Cu2Cd Laves phase (space group No. 194)
functional: r2SCAN meta-GGA
remark: not checked against measurements
contribution of open sheets to the total Fermi surface area: 46 %
S_e,closed/S_FS (area ratio, closed electron pockets to total Fermi surface): 51 %
closed hole pockets, proportion of FS area: 2 %

wurtzite GaN with In on 25% of the cation sites, stress-free, one quasi-random Ga36In12N48 cell, uniform polarization reversal through the layered hexagonal structure
functional: DFT-LDA
remark: the same calculation in r2SCAN+rVV10 missed its lab check; real films switch at far lower fields
intrinsic coercive field from the maximum slope of the switching path, forward: 38.2 MV/cm
intrinsic switching field from the maximum slope of the energy path, backward: 37.7 MV/cm

clean strained Ge(001)-(2×1), ε_∥ = +1.5%, reaction PH3(g) → PH2* + H* (dissociative adsorption) at the two atoms of one dimer (bare Ge and bare Ge), periodic surface cell, 2.64 nm²
functional: rev-vdW-DF2//r²SCAN+rVV10
remark: not checked against measurements
adsorption energy before reaction (negative if bound): -0.83 eV
reaction energy with the separated reactants as the zero of energy, to the product: -1.21 eV

substitutional nitrogen impurity (N_O) in amorphous In-Ga-Zn-O of composition In:Ga:Zn = 4:1:1, O site originally coordinated by Ga (2.07 Å) and three In (2.18, 2.19, 2.20 Å), E_F at the CBM, referenced to ½N2 and ½O2
functional: HSE06 (relaxed in HSE06)
remark: a learned potential made the glass; not checked against measurements, and a related check on crystals missed; one site in one model
defect formation energy, q = +1: 5.57 eV
defect formation energy, q = 0: 4.99 eV
defect formation energy, q = -1: 4.57 eV

anatase (TiO2), iron substituting for titanium, charge 0, spin 2, about D2d symmetry, nucleus: O with 1 Fe at 1.83 Å and 2 Ti at 2.01 Å, 1.83 Å from the atom with the most spin, mean of 2 alike
functional: r²SCAN on HSE06 geometries
nuclear quadrupole coupling constant of ¹⁷O: -4.01 MHz
Voronoi atomic spin population ρ: 0.045 electrons

HfO2/SiO2/(110) Si heterostructure, O atom (bonded to 2 Si at 1.61 to 1.63 Å with an angle of 134°; 0.4 Å into the amorphous HfO2 from the SiO2/HfO2 interface nearest the channel's upper face) in a stack
functional: HSE06 hybrid DFT
remark: one small model of the interface
IAO atomic charge of oxygen in the electronic ground state: -0.91 e

the aqueous cleavage of the Si-O bond of SiH2(OH)-OSiH3 (a cluster model of hydrogen silsesquioxane) by HF, 3 further explicit waters, etchant at 1 mol/L, associative path
functional: DLPNO-CCSD(T)/CBS//B3LYP-D4 plus ωB97M-V/SMD solvation
remark: this method missed its lab check
Gibbs free energy of association of the separated reactants into the reactant complex at 25 °C: 24.7 kJ mol⁻¹
ΔG‡(TS1) relative to separated reactants (Si–F formation + 2 H transfers, 25 °C): 60.1 kJ mol⁻¹
G(first intermediate, adduct) − G(separated reactants) at 25 °C: 50.3 kJ mol⁻¹
Gibbs free energy change from the separated reactants to the second intermediate, an adduct, at 25 °C: 35.0 kJ mol⁻¹
ΔG(separated reactants → product complex) at 25 °C: 18.4 kJ mol⁻¹

gaseous ZrCp(NH2), name: amido(cyclopentadienyl)zirconium
functional: ωB97X-D3(BJ)
zero-point energy E_ZP: 2.929 eV

CH3C(C)C(C)CH(a) → CH2C(C)C(C)CH(a) + H(a) on the Ru(10-11) facet
functional: RPBE//rev-vdW-DF2
reaction barrier measured from the adsorbed reactant: 0.72 eV

attack of HF on Si(OH)3-OZr(OH)3 (a cluster representing zirconium silicate) that breaks the Si–O bond in water, 3 additional explicit water molecules, 1 M etchant, associative mechanism
functional: LC-ωPBE-D3(BJ)/SMD//B3LYP-D4
remark: this method missed its lab check; the metal has fewer neighbors than in many solids, so may react far more easily than its film; the metal may hold too few waters; forms with a further bridge, which can be much lower, were left out
largest free energy barrier at 25 °C measured from the reactants or any preceding minimum: 67.3 kJ mol⁻¹
log10 of the per-bond transition state theory rate in s⁻¹ at 25 °C in 1 M etchant: 1.0

(0001)-oriented β-Si3N4 with surface concentrations of 6.0 × 10¹⁴ NH2/cm² and 6.0 × 10¹⁴ NH/cm², B atom (in BCl2; bonded to 2 Cl, and to N of the surface) of the adsorbed product of the step N-H* + BCl3 → N-BCl2* + HCl, coverage 0.67 × 10¹⁴ cm⁻²
functional: PBEsol ΔSCF on r²SCAN+rVV10 geometries
remark: its lab check passed, but had no case like this; the product may have lower forms; less sure, as electrons probably drifted into a level that the hole pulls down
B 1s XPS peak position on a binding-energy scale zeroed at the adsorbate-free surface's vacuum level and calibrated with one measured line: 196.20 eV

reduced-density amorphous InGaZnO4 (ρ = 5.24 g cm⁻³), In atom (bonded to 5 O; 3.80 Å from the defect) at interstitial H (charge -1; as H on metal; nearest metals In at 1.8 Å, In at 1.9 Å, Zn at 2.8 Å, Zn at 3.0 Å and Zn at 3.3 Å)
functional: LAK on r²SCAN geometries
remark: such values missed their lab check, which had only other elements; a learned potential made the glass; usually not the lowest form at this charge; includes a lasting rearrangement of the glass; the sign means little, as η is near 1
¹¹⁵In quadrupolar coupling constant C_Q: -241 MHz

O interstitial near the amorphous SiO2/amorphous InGaZnO4 interface, 1.7 Å into the amorphous InGaZnO4 from interface 2, bonded to 1 O at charge +2, bonded to 1 Ga + 1 In + 1 Zn at charge -2
functional: HSE06 hybrid DFT
remark: one site in one model; this method missed its lab check
isotropic HFCC (17O) of the atom with the largest spin population, charge state +1: -43.3 MHz

6-cation-layer free-standing (10-10) slab of hexagonal wurtzite ZnO (P63mc), 3 adsorbed H2O per face in a 2×1 cell (34 Å²)
functional: r²SCAN+rVV10
remark: not checked against measurements; some molecules are loosely bound and turn easily; sensitive to the arrangement of H
abs. face-to-face vacuum-level offset: 0.01 eV
IE shift vs. bare film (from bulk E_v, avg. of both faces): -0.13 eV

surface reaction HCOOH(ads) + F(ads) → HCOO(ads) + HF(ads) on Mo(110) bearing 7.1 preadsorbed F per nm², cell cross-section 1.12 nm^2
functional: harmonic transition-state theory on rev-vdW-DF2
remark: this method missed its lab check on clean surfaces' barriers; the layer rearranges into a higher form than its reference, and a lower one may exist; an adsorbed state may be short-lived
log10(k_rev/s⁻¹) at 300 °C, per site at unit coverages: 12.4

clean (110)-oriented NiAl surface, C atom (in C5MoO5; bonded to O and Mo; one of 5 alike) of reacted Mo(CO)6 (split into C5MoO5 (on Al and Ni) and CO (on Ni)), coverage 1.08 × 10¹⁴ cm⁻²
functional: PBEsol ΔSCF on r²SCAN+rVV10 geometries
remark: its lab check passed, but had no case like this; other products may be lower
C 1s BE (vs. E_F, one-point calibration to experiment): 286.16 eV

gaseous TaCl3, name: tantalum trichloride
functional: ωB97M-V//ωB97X-D3(BJ)
remark: a ground state's spin is unsure; spin-contaminated
E_el(S = 1) − E_el(S = 0): 0.10 eV

polar orthorhombic (Pca21) HfO2 with Ni on 3.12% of the cation sites and compensating vacancies on 1.56% of the O sites, stress-free, one quasi-random Hf31NiO63 cell, uniform polarization reversal with the polar and spacer layers swapping roles
functional: r²SCAN+rVV10
remark: not checked against measurements
total energy change on polarization reversal with the dopant configuration frozen: 19.8 meV per formula unit
half of the polarisation reversal 2P_s along the c-axis: 50.5 μC cm⁻²

bare Mo(110) surface versus the β-Si3N4(0001) surface with 6.0 OH per nm² and 6.0 NH per nm², initial uptake of Mo(CO)6 with no inhibitor, 10 Pa precursor partial pressure
functional: transition-state theory on rev-vdW-DF2//r²SCAN+rVV10 (no better than guessing on published processes)
remark: this method missed its lab check on sticking probabilities; first steps on ideal surfaces, not a film's selectivity; the slab has a lower form; this approach missed its lab check on selectivity; uptake on Mo(110) may be too high
log10 of the uptake rate ratio, Mo(110) versus hydroxyl-terminated Si3N4, 150 °C: 17.1
log10 of the uptake rate ratio, Mo(110) versus hydroxyl-terminated Si3N4, 250 °C: 14.6
log10 of the uptake rate ratio, Mo(110) versus hydroxyl-terminated Si3N4, 350 °C: 12.8

amorphous oxide with a metal composition of In:Ga:Zn = 1:1:4, In atom (bonded to 6 O; 2.77 Å from the defect) at interstitial H (charge -1; as a hydroxyl; nearest metals Ga at 2.5 Å, Zn at 2.7 Å, In at 2.8 Å, Ga at 3.4 Å and Zn at 3.6 Å)
functional: LAK on r²SCAN geometries
remark: such values missed their lab check, which had only other elements; a learned potential made the glass; metals trap two of the electrons, and in HSE06 such forms are almost never as stable as charge +1; includes a lasting rearrangement of the glass
¹¹⁵In quadrupolar coupling constant C_Q: -208 MHz

zinc-blende AlP (space group F-43m), Mg on Al's site, charge -1, no free-carrier scattering, 1e20 defects/cm³
functional: r²SCAN + T-matrix and Boltzmann transport
remark: this method missed its lab check on dopants that give free carriers
average phonon-defect scattering rate at 1 THz due to the mass difference only: 0.00033 ns⁻¹
average phonon-defect scattering rate at 1.5 THz due to the mass difference only: 0.0018 ns⁻¹
average phonon-defect scattering rate at 2 THz due to the mass difference only: 0.0066 ns⁻¹
average phonon-defect scattering rate at 3 THz due to the mass difference only: 0.055 ns⁻¹
average phonon-defect scattering rate at 4 THz due to the mass difference only: 0.32 ns⁻¹
average phonon-defect scattering rate at 6 THz due to the mass difference only: 0.70 ns⁻¹

low quartz (SiO2), palladium at an interstitial site
functional: DD-RSH-CAM
remark: a lower state may be missing; less sure for a partly filled d or f shell; a charge may not be stable; the host's gap may be too wide; this method missed its lab check
(0/−) thermodynamic transition level above the valence band edge: 9.32 eV
(0/−) thermodynamic transition level below the conduction band edge: 1.60 eV
(−/2−) thermodynamic transition level above the valence band edge: 9.48 eV
(−/2−) thermodynamic transition level below the conduction band edge: 1.44 eV

Sc/P co-substituted HfO2 (monoclinic, P21/c) with cation fractions of 9.38% and 9.38%, respectively, no applied stress, one SQS realization with cell contents Hf26Sc3P3O64
functional: DFT-LDA
mean strain-clamped static permittivity, electronic plus ionic: 16.7
lowest principal clamped static permittivity ε^S: 14.7
intermediate principal component of the static permittivity tensor (clamped): 16.1
highest principal static relative permittivity at constant strain: 19.3

gaseous BH2Br⁺, doublet, cation of: bromoborane
functional: ωB97X-D3(BJ)
zero-point energy E_ZP: 0.495 eV

the gas-phase dissociation GeCl3(NEt2)⁺ → GeCl3 + NEt2⁺ (rearranged)
functional: ωB97M-V//ωB97X-D3(BJ)
remark: not checked against measurements; the ion is at best metastable
reaction energy for dissociation at 0 K: -0.13 eV

pair of neutral Mg and Rh atoms in vacuum, lowest of the calculated electronic states
functional: scalar-relativistic r²SCAN
splitting between the two lowest-energy electron configurations found (R = 1.8 Å): 0.61 eV
splitting between the two lowest-energy electron configurations found (R = 2 Å): 0.60 eV
splitting between the two lowest-energy electron configurations found (R = 2.2 Å): 0.56 eV

parallel bilayer of H-WTe2 on H-MoTe2 sliding from AbA BcB to AbA CaC stacking, stacking written from the bottom layer up, anion sites capitalized, lattice mismatch fully accommodated by strain
functional: DFT-LDA
remark: not checked against measurements
unit cell length a: 3.470 angstrom
change in the electrostatic potential rise from the vacuum below to the vacuum above: 136.2 mV
switchable 2D polarization (half the absolute change in out-of-plane dipole moment per unit area): 0.603 pC/m
sliding barrier E_b from the AbA CaC state: 27.31 meV per unit cell
energy barrier per unit area for sliding out of AbA CaC stacking: 2.620 meV Å⁻²
sliding barrier (out of AbA BcB stacking): 23.83 meV per unit cell

Ba-doped SrTiO3 perovskite (1 Ba replacing Sr per 4 f.u.), (110) film clamped to the lattice of SrRuO3, space group Pmm2, pseudocubic axes a ≤ b
functional: DFT-LDA
remark: the same calculation in PBEsol on the r2SCAN+rVV10 structure missed its lab check; functionals give different space groups; for one orientation of the dopants
electronic contribution to the permittivity along a: 6.32
ε_∞ (E ∥ b): 6.32
high-frequency dielectric constant along c: 6.41

amorphous In-Ga oxide (In:Ga = 1:2), O atom (neighbours Ga at 1.86 Å (which has 3 O), Ga at 1.89 Å (4 O), Ga at 2.00 Å (4 O); 2.86 Å from the defect) at an O vacancy (charge +1; the missing O was bonded to 1 In and 2 Ga; nearest metals Ga at 1.5 Å, Ga at 2.1 Å, In at 2.2 Å, Ga at 3.4 Å and Ga at 3.4 Å)
functional: HSE06 on r²SCAN geometries
remark: a learned potential made the glass; this form is never the stable one in HSE06
s-orbital spin population in the atom's PAW sphere: 0.004 electrons
n_p↑ − n_p↓ within the atomic PAW sphere: 0.075 electrons

aqueous [Ni(C6H5O2)(H2O)4]⁺, octahedral, triplet, ligand bound by 1 phenolic O and 1 phenolic OH, protonated at coordinated phenolic O; ligand, in any protonation state: catecholate
functional: B3LYP-D4/C-PCM with no outer waters
highest harmonic vibrational frequency: 3824 cm⁻¹

gas-phase reaction InH2(OEt) → InH2 + OEt
functional: a collision-limit estimate on r²SCAN-D4//PBE0-D3(BJ)
remark: not checked against measurements
log10 of the upper limit to the high-pressure-limit rate constant (s⁻¹) at 200 °C: -15.4
log10 of the upper limit to the high-pressure-limit rate constant (s⁻¹) at 300 °C: -9.5
log10 of the upper limit to the high-pressure-limit rate constant (s⁻¹) at 400 °C: -5.4

YRe2 (space group P63/mmc), r2SCAN structure
functional: LAK + Boltzmann transport with a constant relaxation time
remark: the same calculation in r2SCAN missed its lab check on Hall coefficients for a constant mean free path; the mean Hall coefficient's sign depends on the scattering that is assumed
normal Hall coefficient at 295 K (low field along a, negative for n-type conduction): -0.499 ×10⁻¹⁰ m³/C
ordinary part of the weak-field Hall coefficient at 295 K for H//c (R_H < 0 if electron-like): 6.54 ×10⁻¹⁰ m³/C
orientationally averaged weak-field ordinary Hall coefficient at 295 K: 1.85 ×10⁻¹⁰ m³/C